First-principles data

Formula  System  Method  Remark  Result
isolated neutral La–Au atom pair  lowest electronic state found, head-on collision, by centre-of-mass energy  scalar-relativistic CCSD(T)  not checked against measurements  distance of closest approach (at 1000 eV) 0.780 Å; distance of closest approach (at 3000 eV) 0.576 Å
isolated neutral As–Pt atom pair  lowest electronic state found, head-on collision, by centre-of-mass energy  scalar-relativistic CCSD(T)  not checked against measurements  distance of closest approach (at 300 eV) 0.920 Å; distance of closest approach (at 1000 eV) 0.680 Å; distance of closest approach (at 3000 eV) 0.503 Å
isolated neutral Ag–In atom pair  lowest electronic state found, head-on collision, by centre-of-mass energy  scalar-relativistic PBE0  not checked against measurements  distance of closest approach (at 1000 eV) 0.713 Å; distance of closest approach (at 3000 eV) 0.515 Å
isolated neutral Al–Ar atom pair  lowest electronic state found, head-on collision, by centre-of-mass energy  scalar-relativistic PBE0  not checked against measurements  distance of closest approach (at 1 eV) 2.212 Å; distance of closest approach (at 3 eV) 1.866 Å; distance of closest approach (at 10 eV) 1.525 Å; distance of closest approach (at 30 eV) 1.242 Å; distance of closest approach (at 100 eV) 0.918 Å; distance of closest approach (at 300 eV) 0.635 Å
an isolated pair of neutral Ni and Bi atoms  lowest electronic state found, head-on collision, by centre-of-mass energy  scalar-relativistic ωB97M-V  not checked against measurements; lacks spin-orbit coupling, which matters here  distance of closest approach (at 1 eV) 1.932 Å; distance of closest approach (at 3 eV) 1.830 Å; distance of closest approach (at 10 eV) 1.637 Å; distance of closest approach (at 30 eV) 1.410 Å; distance of closest approach (at 100 eV) 1.147 Å; distance of closest approach (at 300 eV) 0.909 Å
isolated neutral Ta–Tl atom pair  lowest electronic state found, head-on collision, by centre-of-mass energy  scalar-relativistic CCSD(T)  not checked against measurements; lacks spin-orbit coupling, which matters here  distance of closest approach (at 1 eV) 2.206 Å; distance of closest approach (at 3 eV) 2.066 Å; distance of closest approach (at 10 eV) 1.837 Å; distance of closest approach (at 30 eV) 1.579 Å; distance of closest approach (at 100 eV) 1.278 Å
isolated neutral Ne–Sc atom pair  lowest electronic state found, head-on collision, by centre-of-mass energy  scalar-relativistic LDA  not checked against measurements  distance of closest approach (at 1 eV) 1.807 Å; distance of closest approach (at 3 eV) 1.590 Å; distance of closest approach (at 10 eV) 1.346 Å; distance of closest approach (at 30 eV) 1.102 Å; distance of closest approach (at 100 eV) 0.805 Å; distance of closest approach (at 300 eV) 0.588 Å
an isolated pair of neutral Ne and Sr atoms  lowest electronic state found, head-on collision, by centre-of-mass energy  scalar-relativistic r2SCAN  not checked against measurements  distance of closest approach (at 1000 eV) 0.461 Å; distance of closest approach (at 3000 eV) 0.3009 Å
isolated neutral Sc–Ru atom pair  lowest electronic state found, head-on collision, by centre-of-mass energy  scalar-relativistic LDA  not checked against measurements  distance of closest approach (at 1 eV) 1.453 Å; distance of closest approach (at 3 eV) 1.420 Å; distance of closest approach (at 10 eV) 1.336 Å; distance of closest approach (at 30 eV) 1.200 Å; distance of closest approach (at 100 eV) 0.995 Å; distance of closest approach (at 300 eV) 0.796 Å
an isolated pair of neutral B and Rb atoms  lowest electronic state found, head-on collision, by centre-of-mass energy  scalar-relativistic LDA  not checked against measurements  distance of closest approach (at 1 eV) 1.827 Å; distance of closest approach (at 3 eV) 1.632 Å; distance of closest approach (at 10 eV) 1.341 Å; distance of closest approach (at 30 eV) 1.083 Å; distance of closest approach (at 100 eV) 0.811 Å; distance of closest approach (at 300 eV) 0.570 Å
an isolated pair of neutral Be and Al atoms  lowest electronic state found, head-on collision, by centre-of-mass energy  scalar-relativistic PBE0  not checked against measurements  distance of closest approach (at 1000 eV) 0.2297 Å; distance of closest approach (at 3000 eV) 0.1223 Å
an isolated pair of neutral Ca and Sb atoms  lowest electronic state found, head-on collision, by centre-of-mass energy  scalar-relativistic Hartree-Fock  not checked against measurements  distance of closest approach (at 1 eV) 2.504 Å; distance of closest approach (at 3 eV) 2.255 Å; distance of closest approach (at 10 eV) 1.843 Å; distance of closest approach (at 30 eV) 1.496 Å; distance of closest approach (at 100 eV) 1.158 Å; distance of closest approach (at 300 eV) 0.860 Å
an isolated pair of neutral He and Mg atoms  lowest electronic state found, head-on collision, by centre-of-mass energy  scalar-relativistic Hartree-Fock  not checked against measurements  distance of closest approach (at 1000 eV) 0.1528 Å; distance of closest approach (at 3000 eV) 0.0742 Å
an isolated pair of neutral Ca and Mn atoms  lowest electronic state found, head-on collision, by centre-of-mass energy  scalar-relativistic MP2  not checked against measurements; less sure, as one determinant describes the pair poorly  distance of closest approach (at 3 eV) 2.125 Å
free pair of neutral sodium atoms  lowest electronic state found, head-on collision, by centre-of-mass energy  scalar-relativistic r2SCAN  not checked against measurements  distance of closest approach (at 1 eV) 1.893 Å; distance of closest approach (at 3 eV) 1.580 Å; distance of closest approach (at 10 eV) 1.268 Å; distance of closest approach (at 30 eV) 1.028 Å; distance of closest approach (at 100 eV) 0.782 Å; distance of closest approach (at 300 eV) 0.517 Å
isolated neutral Pd–Cs atom pair  lowest electronic state found, head-on collision, by centre-of-mass energy  scalar-relativistic ωB97M-V  not checked against measurements  distance of closest approach (at 1 eV) 2.027 Å; distance of closest approach (at 3 eV) 1.907 Å; distance of closest approach (at 10 eV) 1.711 Å; distance of closest approach (at 30 eV) 1.488 Å; distance of closest approach (at 100 eV) 1.223 Å; distance of closest approach (at 300 eV) 0.986 Å